Calculated properties

NaVO2F2 (space group P21), Ta-for-vanadium substitution (Ta_V), 1 in every 4 substituted by DD-RSH-CAM => theoretical widest gap near the Fermi level 6.512 eV, theoretical gap between filled and empty levels 6.512 eV
CaBi2O4 (space group Fdd2), (010) surface, 8.9 Å film by DFT-HSE06 => theoretical band gap 3.30 eV
AgBiSnS4 (space group Imma) by DFT-PBEsol => theoretical gap between filled and empty levels 0.098 eV
Ti2Ta4Nb (space group P-1), (010)-oriented surface, film thickness 6.1 Å by DFT-PBEsol => work function 4.07 eV
YScInAl (space group P4mm), Cd-for-In substitution (Cd_In), 1 in every 8 substituted by DFT-HSE06 => substitution energy 0.10 eV
Na2GeSe3 (space group P21/c) by DFT-HSE06 => formation energy -0.86 eV/atom
Mg3Ga (space group R-3m), (10-11) surface, 10.4 Å film by DFT-r2SCAN (remark: doubtful: the cells may differ in a second way, such as a distortion that only some of them made, so their differences needn't come from the stated change) => work function 3.74 eV
MgRhSb (space group F-43m) by DFT-r2SCAN => density of states within about 0.2 eV of the Fermi level 0.555 states/eV per atom, mean Fermi velocity 7.585 10⁵ m/s
TiAu2Zn2 (space group Cmcm), (110)-oriented surface, film thickness 8.2 Å by PET-OMAD-S (machine-learned potential) => surface energy 1.49 J/m2
HfMoN2 (space group P-6m2) by DFT (LDA) => density of states within about 0.4 eV of the Fermi level 0.433 states/eV per atom
Ca2Pd3AuAs4 (space group P-4m2), neutral vacant As site (Va_As) (site 2 of 3), 40-atom supercell, elemental reference states by PET-MAD-S 1.6 (machine-learned potential) => formation energy 0.49 eV
Hf2TiCrN4 (space group I-4m2), (100)-oriented surface, film thickness 8.8 Å by DFT-HSE06 => density of states within about 0.2 eV of the Fermi level 0.146 states/eV per atom, spin polarisation near the Fermi level -6.21 %, largest spin moment on one atom 3.218 μB